## hexagonal lanthanum sesquioxide (P-3m1), substitutional aluminum impurity at the lanthanum site (Al_{La}), charge -1, spin 1/2, about Cs symmetry, nucleus: La with 7 O at 2.35 to 2.70 Å, 6.81 Å from the atom with the most spin
PBEsol on HSE06 geometries results
remark: hardly checked against measurements for such a metal; the cell is far too small for this state; the orbital term is left out, and may be large; the isotropic part lacks core polarization
¹³⁹La isotropic hyperfine coupling constant: 15.0 MHz
anisotropic ¹³⁹La hyperfine coupling constant b (A∥ = a + 2b): -0.30 MHz

## wurtzite gallium mononitride, tungsten interstitial (Wᵢ), net spin 1 μB at charge +3 and 2 μB at charge +2, in a metastable form at charge +3
HISS + one-dimensional multiphonon theory with HSE06 coupling results
remark: the carrier changes its orbital on the way; from an extrapolated curve; the repulsion is overstated; depends on where the coupling is taken; such values missed their lab check badly, and real capture can be far faster
hole capture cross-section σp at room temperature via direct multiphonon emission, defect charge q = +2 before capture: 5.1e-23 cm²

## amorphous SiBCN network in which 8% of the atoms are hydrogen (simulation cell Si₂₈B₂₄N₅₄C₈H₁₀), reaction B-N + NH3 → B-NH2 + H-N of one molecule with one B-N bond, at one 1.48 Å bond picked for a low transition state, with the attacked B bonded to 2 N and 1 C, and the leaving N to 2 B and 1 Si at angles of 102° and 112° to the bond, in the product
r2SCAN+rVV10 results
remark: the glass is a bond-switching model; other bonds change too; the molecule falls apart with next to no barrier
Bader effective charge of the B being attacked: 2.17 e
Bader effective charge of the departing N atom: -2.01 e
atoms-in-molecules (AIM) net charge of the molecule's nitrogen: -1.64 e
Bader effective charge of the H atom that undergoes transfer: 0.47 e

## antiparallel SnSe₂ homobilayer switching from AbC AcB to AbC BaC stacking by interlayer sliding, at -2% biaxial strain, sites lettered from the bottom, anions in capitals
r2SCAN+rVV10 results
remark: this method missed its lab check
shear domain wall width (Frenkel-Kontorova model): 3.98 nm

## clean (0001) facet of Ru, reaction HfCp2Cl2 → Hf(C5H5)2Cl* + Cl* (HfCp2Cl2 = dichlorobis(cyclopentadienyl)hafnium) at a full inhibitor layer of butanethiol (bound by BuSH → C4H9S* + ½ H2; 5.7 per nm²), 1.57 nm² cell
optB88-vdW//r2SCAN+rVV10 results
remark: not checked against measurements; a surface atom is drawn up, over an unknown barrier; from a constrained structure, not a true saddle; the inhibitors move aside, over an unknown barrier
transition-state level, with the zero of energy at the separated reactants: 4.83 eV
reaction barrier from the adsorbed state: 5.54 eV
change in transition-state energy due to the inhibitor (inhibited − uninhibited, most favorable site on each): 6.36 eV

## IrAl (Pm-3m), (100) surface, outer planes as cut: Al/Ir/Al/Ir at depths of 0.0/1.5/3.0/4.5 Å
RPBE//rev-vdW-DF2 results
remark: not checked against measurements
surface energy (at mid-range chemical potentials): 2.39 J/m2

## gaseous AlH(NH2), name: amidohydridoaluminium
ωB97M-V without VV10//ωB97X-D3(BJ) results
remark: not checked against measurements
orientationally averaged static electronic polarizability: 7.40 Å³

## the gas-phase dissociative electron attachment e⁻ + TaCl4(OPh) → TaCl4 + OPh⁻
r2SCAN-D4//ωB97X-D3(BJ) results
remark: not checked against measurements
thermodynamic threshold energy at 0 K: 1.12 eV

## C₂H₄ on I-precovered Ir(111) (3.9 I/nm²), 1.03 nm² cell
optB88-vdW//rev-vdW-DF2 results
remark: the same calculation in rev-vdW-DF2 missed its lab check on clean surfaces
surface binding energy of the adsorbate, Eb (negative if bound): -1.18 eV
adsorption energy penalty vs. the clean surface (positive = weaker binding): 0.17 eV

## otherwise clean adatom-terminated Si(111)(2×2), reaction Cl* + H* → HCl(g) (recombinative desorption) at an adatom and the nearest rest atom (Ge-Cl and Ge-H), 1.54 nm² cell
HSE06-D3(BJ)//r2SCAN+rVV10 results
remark: r2SCAN+rVV10 missed its lab check on barriers; its electronic state is in doubt
energy barrier: 1.84 eV
reverse barrier from the adsorbed products: 0.22 eV

## splitting of chemisorbed SiIOCH₃ into adsorbed SiOCH₃ and an iodine adatom on Si-terminated NbSi₂(10-12)
harmonic transition-state theory on optB88-vdW//rev-vdW-DF2 results
remark: the same calculation in rev-vdW-DF2 missed its lab check on barriers; the surface itself rearranges
log10 of the forward rate coefficient in s⁻¹ at 200 °C: 12.0
log10 of the forward rate coefficient in s⁻¹ at 300 °C: 12.4
log10 of the forward rate coefficient in s⁻¹ at 400 °C: 12.6

## Cu at a Σ = 13 (431)[-111] symmetric tilt GB in body-centred cubic Mo, one solute atom per 1.01 nm²
r²SCAN results
remark: only its sign was checked against measurements
solute-induced change in the work of separation per solute atom in the Rice-Wang model, lowest-energy site on either fracture surface (negative = embrittling): -0.58 eV
change in work of separation per unit area (solute at its most stable site on either fracture surface): -0.09 J/m2

## AlB2-type tantalum diboride (P6/mmm), r2SCAN structure
HSE06 + Boltzmann transport with a constant relaxation time results
remark: the same calculation in r2SCAN missed its lab check on Hall coefficients for a constant mean free path
ordinary Hall coefficient for B ∥ a and ωcτ ≪ 1 at 295 K (RH < 0 for electrons): -1.16 ×10⁻¹⁰ m³/C
low-field ordinary Hall coeff. (295 K, B ∥ c, n-type negative): -0.967 ×10⁻¹⁰ m³/C
orientation-averaged normal Hall coefficient at 295 K (low field, negative for n-type conduction): -1.09 ×10⁻¹⁰ m³/C

## the asymmetric 34.3° tilt grain boundary about [110], (-6 6 5)/(1 -1 -3) in CsCl-type NiAl
r²SCAN results
remark: a lower structure may exist
r_max of the interstitial voids (to the nearest nucleus): 2.09 Å

## the gas-phase dissociative ionization e⁻ + SiCl3 → SiCl2⁺ + Cl + 2 e⁻
r2SCAN-D4//ωB97X-D3(BJ) results
remark: not checked against measurements
thermodynamic threshold energy at 0 K: 12.47 eV

## substitutional N on the O site in amorphous Ga-Zn-O (Ga:Zn = 5:1), at an O site originally bonded to Ga at 1.85 Å, Ga at 1.85 Å, Ga at 1.89 Å
HISS results
remark: a learned potential made the glass; not checked against measurements, and a related check on crystals missed; a single hole may be bound too weakly; one site in one model
(+/0) donor level below the conduction band: 1.05 eV
(0/−) acceptor level below the conduction band: 2.04 eV
(+/0) donor level above the valence band: 3.40 eV
(0/−) acceptor level above the valence band: 2.40 eV

## electron-impact ion-pair formation from gas-phase InH(NH₂)₂ giving In(NH₂)₂⁺ and H⁻
r2SCAN-D4//ωB97X-D3(BJ) results
remark: not checked against measurements
thermodynamic threshold energy at 0 K: 8.96 eV

## V_O–Cl complex near the a-SiO₂/a-InGaZnO₄ interface, model 2, 5.7 Å into the amorphous SiO2 from interface 1
HSE06 results
remark: one site in one model; this method missed its lab check
isotropic Si-29 hyperfine coupling constant of the atom with the largest spin density, charge state 0: -1189.5 MHz

## gaseous TiCl(OMe)2, name: chlorodimethoxotitanium
binary-encounter-Bethe (BEB) theory on Hartree-Fock orbitals with an ωB97M-V threshold results
remark: not checked against measurements; Hartree-Fock's electronic state may differ from DFT's
electron-impact ionization rate constant (Maxwellian EEDF, Te = 2 eV): 7.4e-16 m³/s
electron-impact ionization rate constant (Maxwellian EEDF, Te = 3 eV): 4.4e-15 m³/s
electron-impact ionization rate constant (Maxwellian EEDF, Te = 5 eV): 2.4e-14 m³/s
electron-impact ionization rate constant (Maxwellian EEDF, Te = 10 eV): 1.1e-13 m³/s

## H-terminated Si(111) (one H per surface Si) after addition of 1.7 HCl per nm², recoil ejection of Cl from the surface, kick along the outward normal to the Cl atom, which has 1 Cl-Si bond to the surface and lies 0.26 Å below the highest atom, 1.15 nm² cell at 0 K
r2SCAN+rVV10 on r2SCAN geometries results
remark: the same calculation in r2SCAN missed its lab check on differences between elements' cohesive energies
energy cost of removing a neutral chlorine atom with all atomic positions fixed: 4.27 eV

## Cu2O(100) with 5.6 bridging OH per nm² (a model of copper's native oxide), reaction O-H* + SiMe3(NMe2) → O-SiMe3* + HNMe2 (SiMe3(NMe2) = (dimethylamino)trimethylsilane), 1.43 nm² cell, gas at 10 Pa
transition-state theory on HSE06-D3(BJ)//r2SCAN+rVV10 results
remark: r2SCAN+rVV10 missed its lab check on sticking probabilities
log10 of the net turnover frequency in s⁻¹ at 150 °C, neglecting competing reactions: -1.4
log10 of the net turnover frequency in s⁻¹ at 250 °C, neglecting competing reactions: -1.5
log10 of the net turnover frequency in s⁻¹ at 350 °C, neglecting competing reactions: -1.5
log10 of the net turnover frequency in s⁻¹ at 450 °C, neglecting competing reactions: -1.5

## cubic HfN (hafnium(III) nitride) (Fm-3m), F bound to the N vacancy, F next to 6 Hf, including the vacancy's formation, F taken from F2 gas, removed N referred to the pure element
PBEsol on rescaled r2SCAN geometries results
remark: not checked against measurements
solution energy E_sol excluding zero-point energy: 1.27 eV
E_sol incl. r2SCAN ZPE: 1.27 eV

## sinoite (disilicon dinitride oxide), substitutional antimony impurity at the silicon site (Sb_{Si})
r2SCAN with HSE06 band edges + a polaron self-interaction correction results
remark: a charge may not be stable; such peaks were too low in GaN; this method missed its lab check on levels
emission peak energy for radiative electron capture in charge state 0: 1.84 eV

## methylated amorphous SiO2 (a model of SiOCH), with 2.8 Si-CH3 and 1.4 OH per nm², tricarbonyl(trimethylenemethane)ruthenium adsorbed on a full inhibitor layer of (dimethylamino)trimethylsilane (bound by SiMe3(NMe2) + H* → SiC3H9* + C2H7N; 0.7 per nm²), 1.45 nm² cell
transition-state theory on r2SCAN+rVV10 results
remark: not checked against measurements; one patch of a glass that a learned potential made; the slab may have a lower form; with estimated vibrations
log10 of the first-order rate constant for molecular desorption in s⁻¹ at 150 °C: 12.4